Calculated properties

orthorhombic Sr5Bi2Te2 (space group Cmcm, no. 63) by r2SCAN+rVV10 -> density ρ 5.09 g/cm^3, formation energy with respect to competing phases 88 meV/atom, cohesive energy of the solid 3.66 eV atom⁻¹